Relaxed structures from a DFT study of interstitial H near the interface of Al2O3 on In0.5Ga0.5As(110)

They can include metastable forms and reference structures, such as a clean host or a free molecule. Learned potentials proposed many of the starting structures, and made any amorphous part.

A periodic cell (Al60As54Ga30H5In24O90, charge -1), relaxed in r2SCAN:
263
Lattice="11.849 0 0 0 12.4576 0 0.4713 -0.3127 30.4117" pbc="T T T"
As 1.704 4.205 0.18
As 1.731 8.323 0.228
As 7.369 8.41 0.244
As 1.701 0.062 0.293
H 10.554 8.38 0.325
As 7.495 0.167 0.467
As 7.651 4.278 0.462
Ga 3.154 6.27 0.54
Ga 8.818 6.493 0.613
Ga 9.459 9.528 0.768
Ga 2.818 2.18 0.9
Ga 2.816 10.392 0.875
Ga 8.74 2.137 1.004
H 8.589 11.812 1.152
In 0.198 0.043 2.444
In 0.23 4.238 2.363
As 10.418 6.286 2.535
In 0.319 8.286 2.458
In 6.085 8.337 2.505
In 6.019 0.077 2.615
In 6.043 4.271 2.578
As 10.477 2.147 2.683
As 4.476 2.17 2.694
As 4.441 6.303 2.66
As 4.49 10.421 2.661
As 10.539 10.374 2.744
As 1.727 0.037 4.624
As 1.707 4.203 4.597
As 7.685 4.179 4.643
Ga 9.071 6.252 4.633
As 7.676 8.316 4.614
As 7.675 0.026 4.664
Ga 3.071 2.133 4.726
Ga 9.049 2.103 4.719
Ga 3.131 6.242 4.715
As 1.775 8.31 4.655
Ga 3.098 10.416 4.694
Ga 9.027 10.391 4.694
In 0.145 0.016 6.704
In 6.076 0.023 6.742
In 0.143 4.173 6.692
In 6.092 4.161 6.734
As 10.393 6.241 6.735
In 0.138 8.318 6.692
In 6.083 8.308 6.697
As 4.487 10.394 6.734
As 10.395 10.398 6.748
As 4.468 2.098 6.778
As 10.402 2.092 6.782
As 4.49 6.227 6.769
As 1.738 0.002 8.793
As 7.662 0.008 8.835
Ga 3.095 2.086 8.84
Ga 9.035 2.076 8.843
As 7.674 4.148 8.833
As 1.724 4.155 8.799
Ga 3.094 6.229 8.798
Ga 9.037 6.229 8.815
As 1.729 8.307 8.782
As 7.676 8.304 8.791
Ga 3.103 10.38 8.774
Ga 9.029 10.39 8.799
As 4.474 6.204 10.841
As 4.497 10.362 10.804
In 6.055 0.006 10.91
In 11.993 -0.009 10.873
As 4.453 2.067 10.925
As 10.385 2.066 10.923
In 6.07 4.131 10.909
In 11.997 4.129 10.898
As 10.398 6.21 10.903
In 6.072 8.272 10.859
In 11.991 8.299 10.871
As 10.378 10.374 10.861
As 1.774 -0.061 12.937
Ga 3.122 6.197 12.886
As 1.77 8.284 12.924
Ga 3.173 10.348 12.863
Ga 8.93 10.381 12.862
As 7.602 0.015 13.02
Ga 3.128 2.032 13.029
Ga 8.996 2.057 12.987
As 1.775 4.116 12.967
As 7.624 4.138 13.031
Ga 9.018 6.199 12.972
As 7.633 8.255 12.963
In 11.862 -0.102 14.869
As 10.27 10.305 14.875
As 4.593 10.407 14.869
As 10.462 2.057 14.994
As 4.388 6.177 14.993
As 10.451 6.19 15.014
In 6.013 8.227 15.042
In 11.963 8.349 14.963
In 6.014 4.101 15.139
In 12.05 4.11 15.052
As 4.462 2.014 15.169
In 6.243 0.01 15.31
Ga 2.62 6.46 16.697
Ga 3.059 10.34 16.743
As 1.617 -0.087 16.922
Ga 8.911 10.267 16.933
Ga 2.805 2.031 17.027
As 7.927 3.837 16.995
Ga 9.027 6.026 17.016
As 7.572 8.06 17.172
As 1.419 8.511 17.163
Ga 9.599 1.762 17.314
As 1.505 4.262 17.333
As 7.806 -0.014 17.449
H 4.037 10.492 17.978
H 7.17 3.998 18.298
O 3.59 6.612 18.335
O 10.32 9.965 18.286
O 10.823 2.798 18.457
O 3.397 1.42 18.901
O 9.976 5.524 18.865
O 10.462 0.461 19.027
O 4.976 4.028 19.14
Al 11.341 4.416 19.107
Al 10.968 11.317 19.211
Al 2.095 0.11 19.289
Al 3.786 5.248 19.403
Al 3.852 7.81 19.595
Al 7.028 8.41 19.62
O 5.148 8.992 19.578
Al 9.731 9.068 19.72
O 8.04 9.838 19.684
O 0.779 11.152 19.727
O 8.75 7.627 19.878
Al 11.157 1.793 19.968
Al 4.016 2.647 19.999
O 6.258 11.521 20.065
O 2.77 4.05 20.238
O 3.182 11.239 20.249
O 1.095 1.333 20.266
Al 8.991 5.994 20.259
Al 4.841 10.578 20.335
O 5.926 2.256 20.416
Al 6.238 3.973 20.399
O 0.695 5.66 20.416
O 2.285 8.324 20.36
O 7.34 5.348 20.538
O 4.51 6.459 20.533
Al 1.865 10.069 20.535
O 10.921 3.569 20.743
O 11.278 8.506 20.65
Al 6.302 0.63 20.761
O 10.06 10.712 20.764
Al 8.085 11.155 20.776
Al 0.771 7.355 20.908
O 8.032 0.481 21.111
O 6.682 7.907 21.391
Al 1.651 4.573 21.503
Al 5.927 6.278 21.614
O 10.651 1.145 21.687
O 3.531 2.101 21.674
Al 1.839 1.742 21.801
O 5.437 4.457 21.918
O 9.808 5.893 21.881
Al 11.16 9.909 21.977
O 5.22 0.359 22.069
O 1.165 9.918 22.149
O 4.963 10.139 22.105
Al 8.993 1.361 22.243
Al 10.186 4.157 22.248
O 7.747 10.432 22.4
O 1.121 3.16 22.521
O 8.72 3.099 22.601
Al 6.438 9.209 22.555
O 2.612 5.4 22.722
O 0.552 7.035 22.716
O 1.388 0.449 22.947
Al 4.803 1.919 22.995
Al 10.61 7.106 23.021
Al 11.44 0.37 23.068
O 5.186 6.549 23.18
O 10.388 8.832 23.159
Al 4.739 11.558 23.247
Al 4.315 4.982 23.35
O 11.019 11.186 23.309
O 8.923 0.379 23.715
O 11.112 4.346 23.719
Al 1.94 9.605 23.715
O 2.88 8.129 23.823
O 6.435 1.919 23.875
Al 1.949 6.571 23.93
O 4.253 3.365 24.04
Al 7.948 11.323 23.966
O 4.067 0.683 24.144
Al 7.57 3.26 24.11
O 3.172 10.846 24.116
O 6.112 8.694 24.187
O 6.25 11.65 24.182
Al 0.444 2.94 24.304
O 11.151 1.515 24.366
Al 4.512 7.602 24.413
Al 2.327 0.504 24.47
O 6.884 4.712 24.643
O 10.122 6.689 24.647
Al 10.694 9.966 24.605
O 2.041 2.181 24.942
O 3.582 5.973 24.915
O 0.67 9.585 24.905
O 8.843 10.198 24.965
Al 6.01 0.625 25.277
Al 9.458 1.226 25.25
O 8.791 2.88 25.342
Al 11.218 5.287 25.263
O 0.894 6.348 25.404
Al 3.667 2.734 25.572
O 12.081 3.794 25.851
Al 6.542 8.454 25.905
O 2.028 -0.253 26.013
O 7.71 0.444 25.969
Al 3.284 10.964 25.967
O 7.519 6.962 26.069
O 4.812 8.096 26.137
Al 9.273 6.979 26.204
O 5.002 1.762 26.319
Al 6.838 5.269 26.281
O 4.903 11.369 26.263
O 10.761 10.222 26.37
Al 3.766 5.553 26.648
O 2.972 3.932 26.734
O 10.162 5.538 26.732
O 2.502 9.62 26.795
Al 0.631 9.846 26.789
Al 8.978 10.015 26.814
O 10.073 1.408 26.877
O 7.119 9.757 26.93
O 5.358 5.365 27.079
Al 8.966 3.002 27.158
Al 1.162 6.751 27.165
Al 1.301 3.61 27.252
O 9.45 8.295 27.347
O 7.722 4.282 27.481
O 2.884 6.893 27.452
Al 3.72 8.504 27.525
O 12.132 8.188 27.647
Al 5.729 10.682 27.669
Al 1.724 0.269 27.796
Al 7.89 0.298 27.771
O 0.925 1.935 27.813
O 0.534 11.364 27.912
O 9.067 11.447 27.886
O 0.708 5.202 27.954
Al 4.928 1.178 28.067
O 6.215 -0.151 28.227
O 3.368 0.5 28.182
Al 11.062 1.788 28.281
O 7.982 1.973 28.258
Al 10.814 5.106 28.323
O 10.362 3.428 28.354
O 4.715 9.537 28.474
Al 10.723 11.464 28.693
Al 6.903 3.301 28.838
Al 10.664 8.183 28.762
O 5.382 2.538 29.023
O 10.355 6.443 29.3
O 10.547 9.863 29.384
O 10.786 0.581 29.451
H 4.724 5.926 29.829

A periodic cell (Al60As54Ga30H5In24O90, charge -1), relaxed in r2SCAN:
263
Lattice="11.849 0 0 0 12.4576 0 0.4713 -0.3127 30.4117" pbc="T T T"
As 1.648 4.008 0.197
As 7.577 7.923 0.183
As 1.656 8.113 0.203
As 1.64 12.29 0.338
Ga 3.103 6.058 0.525
As 7.682 3.914 0.562
Ga 9.027 1.777 0.659
Ga 9.066 6.007 0.744
Ga 8.988 9.866 0.677
As 7.738 12.105 0.804
Ga 2.721 1.961 0.919
Ga 2.749 10.169 0.887
H 8.546 12.107 2.085
In 0.241 3.985 2.42
In 6.153 8.03 2.392
In 0.273 8.074 2.435
In 0.17 12.227 2.515
As 10.474 1.895 2.638
In 6.033 3.988 2.593
As 4.443 6.05 2.62
As 4.47 10.083 2.628
As 10.46 10.105 2.637
As 4.414 1.938 2.686
As 10.482 6.034 2.728
In 5.862 12.255 2.697
As 1.725 3.979 4.628
As 1.743 8.098 4.633
As 7.64 8.116 4.597
Ga 9.011 1.901 4.663
As 7.665 3.985 4.663
Ga 3.131 6.042 4.686
Ga 9.042 6.068 4.723
Ga 3.1 10.166 4.698
Ga 9.006 10.183 4.65
As 1.735 12.251 4.651
As 7.619 12.279 4.679
Ga 3.059 1.901 4.755
As 10.377 1.908 6.741
In 0.124 3.989 6.698
In 6.075 3.986 6.748
In 0.121 8.143 6.684
In 6.069 8.131 6.694
As 4.476 10.214 6.744
As 10.369 10.221 6.717
In 0.127 12.29 6.711
As 4.461 1.915 6.799
As 4.471 6.055 6.757
As 10.381 6.064 6.794
In 6.064 12.301 6.784
Ga 3.073 1.946 8.848
Ga 9.029 1.937 8.827
As 1.703 4.013 8.805
As 7.66 4.005 8.845
Ga 3.076 6.087 8.788
As 1.711 8.167 8.774
As 7.661 8.158 8.79
Ga 3.084 10.238 8.778
Ga 9.018 10.241 8.783
As 1.718 12.318 8.801
Ga 9.023 6.086 8.854
As 7.662 12.322 8.854
As 4.461 6.097 10.832
As 4.481 10.257 10.807
As 10.364 10.264 10.847
In 6.039 -0.098 10.915
As 4.435 1.96 10.929
As 10.369 1.959 10.921
In 6.054 4.021 10.917
In 11.983 4.021 10.909
As 10.384 6.102 10.93
In 6.055 8.168 10.857
In 11.978 8.19 10.865
In 11.976 12.341 10.88
Ga 8.912 10.31 12.845
As 1.763 -0.133 12.939
Ga 3.116 6.123 12.882
As 1.761 8.207 12.915
Ga 3.159 10.274 12.869
As 7.586 -0.056 13.021
Ga 3.114 1.962 13.031
Ga 8.981 1.987 12.993
As 1.764 4.046 12.973
As 7.605 4.065 13.04
Ga 8.994 6.126 12.983
As 7.614 8.187 12.963
As 10.264 10.269 14.849
In 11.854 -0.136 14.869
In 11.93 8.294 14.93
As 4.564 10.364 14.887
As 10.457 2.022 15
As 4.382 6.143 14.992
As 10.42 6.143 15.018
In 6.003 8.195 15.048
In 12.04 4.08 15.058
As 4.454 1.983 15.166
In 6.009 4.066 15.159
In 6.221 -0.029 15.307
Ga 2.611 6.473 16.683
Ga 2.993 10.31 16.736
As 1.613 -0.07 16.922
Ga 8.911 10.273 16.903
Ga 2.8 2.059 17.018
As 7.928 3.824 17.015
Ga 9.012 6.025 17.035
As 1.351 8.488 17.14
As 7.571 8.066 17.174
Ga 9.613 1.754 17.333
As 1.503 4.285 17.332
As 7.803 -0.022 17.423
H 3.942 10.408 17.998
H 7.183 3.958 18.332
O 3.586 6.684 18.317
O 10.327 10.025 18.262
O 10.813 2.874 18.458
O 3.395 1.49 18.899
O 9.964 5.589 18.862
O 10.47 0.539 18.987
O 4.967 4.114 19.127
Al 11.335 4.488 19.107
Al 10.973 11.388 19.173
Al 2.095 0.183 19.284
Al 3.779 5.332 19.399
Al 3.856 7.892 19.567
Al 7.035 8.474 19.611
O 5.164 9.063 19.561
Al 9.733 9.148 19.705
O 8.034 9.911 19.659
O 0.776 11.231 19.721
O 8.762 7.707 19.88
Al 11.156 1.875 19.956
Al 4.014 2.732 19.987
O 6.252 11.611 20.041
O 2.762 4.134 20.232
O 3.188 11.319 20.232
O 1.093 1.413 20.256
Al 8.992 6.074 20.264
O 2.288 8.407 20.334
Al 4.847 10.65 20.305
O 5.924 2.345 20.392
Al 6.234 4.062 20.382
O 0.691 5.75 20.403
O 7.336 5.435 20.53
O 4.506 6.546 20.522
Al 1.871 10.148 20.515
O 11.286 8.6 20.635
Al 6.298 0.72 20.737
O 10.917 3.661 20.746
O 10.056 10.795 20.726
Al 8.083 11.245 20.732
Al 0.77 7.442 20.899
O 8.031 0.576 21.081
O 6.686 7.986 21.383
Al 1.644 4.669 21.495
Al 5.923 6.362 21.605
O 10.641 1.239 21.656
O 3.534 2.2 21.67
Al 1.843 1.845 21.783
O 5.43 4.541 21.907
O 9.809 5.984 21.883
Al 11.166 9.998 21.946
O 5.219 0.461 22.048
O 1.178 10.008 22.129
O 4.968 10.22 22.073
Al 8.985 1.466 22.215
Al 10.191 4.253 22.259
O 7.745 10.538 22.362
O 1.113 3.253 22.508
Al 6.45 9.301 22.535
O 8.72 3.195 22.609
O 2.6 5.491 22.719
O 0.549 7.123 22.709
O 1.397 0.549 22.932
Al 11.447 0.478 23.033
Al 4.81 2.02 22.994
Al 10.612 7.19 23.037
O 5.183 6.631 23.173
O 10.411 8.926 23.156
O 11.009 11.298 23.243
Al 4.737 11.646 23.197
Al 4.298 5.075 23.339
O 8.921 0.498 23.691
O 11.112 4.448 23.735
Al 1.964 9.711 23.687
O 2.872 8.221 23.811
O 6.429 2.004 23.88
Al 1.933 6.662 23.939
Al 7.932 11.452 23.918
O 4.258 3.465 24.042
O 4.068 0.77 24.132
Al 7.567 3.341 24.127
O 3.22 10.926 24.097
O 6.23 11.723 24.148
O 6.136 8.772 24.163
O 11.165 1.617 24.341
Al 0.445 3.06 24.299
Al 4.509 7.696 24.394
Al 2.324 0.644 24.453
O 10.097 6.756 24.649
Al 10.698 10.11 24.561
O 6.902 4.792 24.686
O 2.049 2.305 24.931
O 3.566 6.076 24.907
O 0.683 9.774 24.856
O 8.848 10.339 24.901
Al 9.493 1.32 25.225
Al 5.951 0.673 25.279
Al 11.198 5.378 25.319
O 8.806 2.96 25.355
O 0.874 6.451 25.414
Al 3.667 2.867 25.586
O 7.683 0.49 25.929
O 12.078 3.884 25.857
Al 6.547 8.556 25.889
Al 3.345 11.116 25.924
O 2.04 -0.139 25.993
O 7.508 7.061 26.103
O 4.805 8.24 26.1
Al 9.266 7.066 26.204
O 4.974 1.855 26.324
Al 6.817 5.371 26.317
O 10.772 10.491 26.311
O 4.945 11.581 26.277
Al 3.726 5.679 26.65
O 2.955 4.047 26.745
Al 0.672 10.097 26.691
Al 8.965 10.21 26.717
O 10.169 5.671 26.809
O 2.542 9.818 26.768
O 10.074 1.378 26.864
O 7.117 9.899 26.876
O 5.323 5.518 27.068
Al 8.964 3.157 27.151
Al 1.121 6.896 27.188
O 9.463 8.517 27.167
Al 1.275 3.743 27.276
O 2.861 7.05 27.42
O 7.683 4.375 27.526
O 12.213 8.467 27.47
Al 3.712 8.643 27.477
Al 7.91 0.404 27.694
Al 5.753 10.805 27.668
Al 1.74 0.401 27.762
O 0.92 2.03 27.803
O 0.49 11.564 27.932
O 0.737 5.319 27.976
O 9.042 11.521 27.965
Al 4.929 1.263 28.074
O 3.364 0.588 28.238
Al 11.049 1.907 28.213
O 8.024 2.049 28.228
O 10.393 3.543 28.215
O 6.269 -0.056 28.285
O 4.731 9.647 28.438
Al 10.843 5.297 28.537
Al 10.723 8.462 28.464
Al 10.703 11.567 28.75
Al 6.929 3.338 28.878
O 5.39 2.624 29.003
O 10.672 6.918 29.126
O 10.666 0.769 29.498
O 10.596 9.923 29.456
H 4.649 5.739 29.793
H 10.693 4.869 30.225

A periodic cell (Al60As54Ga30H5In24O90, charge -1), relaxed in r2SCAN:
263
Lattice="11.849 0 0 0 12.4576 0 0.4713 -0.3127 30.4117" pbc="T T T"
As 1.635 3.99 0.216
As 7.591 7.919 0.183
As 1.657 8.095 0.217
As 1.635 12.26 0.355
Ga 3.097 6.035 0.537
As 7.689 3.913 0.578
Ga 9.038 1.783 0.667
Ga 8.996 9.874 0.672
Ga 9.063 6.001 0.768
As 7.744 12.108 0.81
Ga 2.702 1.936 0.933
Ga 2.747 10.146 0.922
H 8.546 12.105 2.093
In 0.234 3.963 2.441
In 6.157 8.007 2.391
In 0.268 8.053 2.443
In 0.166 12.203 2.532
In 6.03 3.963 2.602
As 4.442 6.027 2.629
As 10.454 10.084 2.646
As 4.407 1.914 2.692
As 10.47 1.872 2.658
As 4.472 10.056 2.657
In 5.858 12.233 2.701
As 10.479 6.014 2.75
As 1.72 3.945 4.643
As 1.739 8.065 4.641
As 7.629 8.079 4.608
Ga 9.003 1.863 4.681
As 7.657 3.946 4.676
Ga 3.127 6.008 4.694
Ga 9.031 6.033 4.738
Ga 3.096 10.131 4.727
Ga 8.995 10.146 4.657
As 1.73 12.216 4.669
As 7.609 12.243 4.69
Ga 3.054 1.866 4.764
In 0.112 3.942 6.707
In 0.11 8.098 6.686
In 6.056 8.086 6.707
As 10.357 10.174 6.725
In 0.117 12.241 6.726
As 4.448 1.868 6.811
As 10.367 1.859 6.76
In 6.064 3.937 6.759
As 4.461 6.007 6.767
As 10.371 6.019 6.805
As 4.463 10.168 6.785
In 6.052 12.253 6.795
Ga 9.016 1.875 8.847
As 1.682 3.954 8.819
Ga 3.06 6.026 8.795
As 1.698 8.108 8.778
As 7.647 8.102 8.803
Ga 3.067 10.18 8.825
Ga 9.004 10.184 8.79
As 1.699 12.257 8.824
Ga 3.05 1.886 8.854
As 7.65 3.945 8.855
Ga 9.009 6.029 8.86
As 7.645 12.262 8.869
As 4.453 6.028 10.83
As 4.41 1.889 10.928
In 6.03 3.941 10.915
In 11.956 3.949 10.922
As 10.36 6.033 10.936
In 6.038 8.106 10.87
In 11.956 8.124 10.858
As 4.457 10.187 10.874
As 10.342 10.198 10.859
In 6.015 12.291 10.926
In 11.961 12.269 10.908
As 10.345 1.881 10.953
Ga 3.107 6.047 12.874
As 1.745 8.127 12.902
Ga 8.883 10.247 12.854
Ga 3.097 1.895 13.033
Ga 8.955 1.889 13.03
As 1.748 3.978 12.978
As 7.563 3.96 13.045
Ga 8.933 6.02 12.963
As 7.593 8.113 12.975
Ga 3.144 10.194 12.959
As 1.76 12.251 12.966
As 7.531 12.312 13.052
In 11.807 8.142 14.809
As 10.26 10.208 14.834
In 11.882 12.238 14.918
As 10.466 1.93 15.022
As 10.334 6.006 14.983
As 4.364 6.071 14.987
In 12.025 4.003 15.065
In 6.008 8.108 15.079
As 4.493 10.234 15.057
As 4.446 1.913 15.162
In 5.994 4.002 15.183
In 6.176 -0.118 15.359
Ga 2.56 6.354 16.653
Ga 2.747 9.956 16.771
Ga 8.941 10.252 16.904
Ga 2.822 1.983 17.022
As 7.923 3.787 17.031
As 1.678 12.245 16.973
Ga 8.997 5.997 17.056
As 1.067 8.206 17.082
As 7.591 8.049 17.193
As 1.495 4.183 17.332
As 7.817 -0.06 17.424
Ga 9.619 1.734 17.352
O 3.562 6.718 18.238
H 3.473 9.534 18.213
O 10.37 10.055 18.262
H 7.195 3.862 18.361
O 10.786 2.902 18.47
O 3.417 1.524 18.911
O 9.963 5.61 18.857
O 10.501 0.566 18.971
O 4.978 4.184 19.104
Al 11.334 4.513 19.114
Al 11.019 11.419 19.17
Al 2.126 0.208 19.312
Al 3.818 5.439 19.393
Al 3.862 8.062 19.362
Al 7.073 8.534 19.623
O 5.271 9.157 19.558
Al 9.769 9.197 19.715
O 8.08 9.967 19.662
O 0.809 11.269 19.767
O 8.8 7.758 19.876
Al 11.168 1.909 19.956
Al 4.022 2.81 19.971
O 6.296 11.68 20.059
O 2.793 4.224 20.216
O 3.249 11.332 20.193
O 1.113 1.456 20.251
Al 9.005 6.124 20.262
O 2.291 8.436 20.294
O 5.934 2.416 20.403
Al 6.245 4.135 20.358
O 0.685 5.785 20.39
O 4.55 6.71 20.413
Al 4.916 10.697 20.356
O 7.35 5.497 20.508
Al 1.921 10.169 20.516
O 11.311 8.649 20.644
Al 6.324 0.791 20.749
O 10.095 10.85 20.727
Al 8.118 11.308 20.729
O 10.929 3.696 20.751
Al 0.796 7.484 20.876
O 8.059 0.647 21.082
O 6.743 8.048 21.397
Al 1.663 4.729 21.481
Al 5.902 6.462 21.555
O 10.664 1.279 21.653
O 3.549 2.264 21.657
Al 1.86 1.902 21.777
O 5.405 4.646 21.854
O 9.829 6.036 21.878
Al 11.209 10.05 21.945
O 5.229 0.511 22.045
O 1.224 10.052 22.133
O 5.007 10.269 22.105
Al 9.013 1.527 22.22
Al 10.211 4.309 22.257
O 7.779 10.604 22.365
O 1.134 3.312 22.497
O 8.744 3.253 22.616
Al 6.5 9.352 22.552
O 2.616 5.551 22.708
O 0.572 7.169 22.696
O 1.424 0.605 22.927
Al 11.473 0.529 23.031
Al 4.824 2.074 22.983
Al 10.637 7.246 23.026
O 5.177 6.712 23.135
O 10.444 8.982 23.158
O 11.045 11.35 23.245
Al 4.764 11.703 23.211
Al 4.316 5.143 23.317
O 8.95 0.557 23.695
O 11.136 4.502 23.729
Al 1.991 9.767 23.696
O 2.891 8.277 23.824
O 6.449 2.062 23.87
Al 1.951 6.72 23.931
Al 7.96 11.514 23.921
O 4.285 3.527 24.022
O 4.091 0.831 24.131
Al 7.59 3.396 24.13
O 3.245 10.985 24.104
O 6.175 8.818 24.174
O 6.258 11.786 24.152
O 11.192 1.673 24.335
Al 0.469 3.118 24.288
Al 2.348 0.702 24.45
Al 4.533 7.753 24.389
O 10.121 6.809 24.642
Al 10.725 10.164 24.562
O 6.912 4.843 24.69
O 2.074 2.366 24.919
O 3.598 6.127 24.898
O 0.709 9.832 24.862
O 8.875 10.399 24.902
Al 9.524 1.379 25.225
Al 5.975 0.735 25.279
Al 11.221 5.431 25.312
O 8.828 3.016 25.358
O 0.898 6.502 25.411
Al 3.693 2.93 25.57
O 12.099 3.936 25.85
O 7.704 0.55 25.93
Al 6.571 8.6 25.899
Al 3.367 11.175 25.929
O 2.065 -0.077 25.992
O 7.53 7.106 26.111
O 4.827 8.291 26.097
Al 9.288 7.114 26.198
O 4.989 1.911 26.321
Al 6.835 5.42 26.323
O 10.796 10.541 26.316
O 4.967 11.638 26.279
Al 3.749 5.734 26.642
O 2.977 4.101 26.735
Al 0.696 10.148 26.693
Al 8.988 10.261 26.716
O 10.189 5.716 26.801
O 2.565 9.877 26.772
O 10.101 1.431 26.864
O 7.14 9.949 26.879
O 5.342 5.574 27.076
Al 8.986 3.209 27.154
Al 1.142 6.944 27.189
O 9.486 8.566 27.16
Al 1.296 3.793 27.265
O 2.882 7.102 27.416
O 7.702 4.423 27.533
O 12.241 8.52 27.469
Al 3.733 8.695 27.471
Al 7.929 0.453 27.694
Al 5.775 10.855 27.668
Al 1.76 0.457 27.755
O 0.939 2.082 27.8
O 0.512 11.619 27.933
O 0.76 5.364 27.975
O 9.062 11.572 27.965
Al 4.942 1.312 28.072
Al 11.07 1.957 28.221
O 8.049 2.097 28.23
O 10.414 3.593 28.219
O 6.287 -0.004 28.286
O 3.377 0.635 28.254
O 4.755 9.693 28.435
Al 10.863 5.348 28.532
Al 10.746 8.51 28.456
Al 10.723 11.611 28.751
Al 6.95 3.38 28.88
O 5.408 2.674 28.996
O 10.7 6.967 29.113
O 10.683 0.812 29.502
O 10.609 9.965 29.455
H 4.638 5.715 29.801
H 10.69 4.919 30.224
